BaPdZnAl [No. 160]; r2SCAN; density of states within about 0.2 eV of the Fermi level: 0.641 states/eV per atom; mean Fermi velocity: 5.254 10⁵ m/s
(110) HfAlC$_2$ surface [No. 123], 13.5 Å film; LDA; density of states within about 0.2 eV of the Fermi level: 0.605 states/eV per atom
Sc$_3$Sb$_2$Te, (010) film, about 12 Å thick ({110} on the underlying cubic axes), with Bi for the outermost Sb; r2SCAN; density of states within about 0.2 eV of the Fermi level: 0.649 states/eV per atom
(100) Pt$_4$Zn$_3$Ga surface [No. 139], 8.0 Å film; PBEsol; density of states within about 0.2 eV of the Fermi level: 0.329 states/eV per atom